Computed values

Q: What does DFT-PBE give for CoNbTe2 in Cmce, orthorhombic?
A: The density is 7.03 g/cm³, the energy above competing phases is -30 meV/atom, the cohesive energy is 4.59 eV/atom and the states at Fermi level is 0.75 per eV per atom.

Task: estimate the DD-r2SCANH with spin-orbit coupling result for CsNaZrF6 in F-43m, cubic.
Answer: excess of the least direct gap over the band gap by DD-r2SCANH 0.00 eV

Task: estimate the DFT-r2SCAN result for PbI2 in Fm-3m, cubic.
Answer: electronic permittivity 6.63
When PbI2 (2H, P-3m1) is measured, the electronic permittivity is 6.1 (in the basal plane).

Task: estimate the DFT-HSE06 result for BaCdO2 in Pnma, orthorhombic.
Answer: theoretical band gap 2.26 eV